Calculated properties

Task: estimate the HSE06+rVV10 on r²SCAN+rVV10 geometries result for Sn on free-standing graphene with a 21.8° tilt GB (5-7 defects) (remark: not checked against measurements).
Answer: energy barrier for passing through the monolayer from the landing site 8.03 eV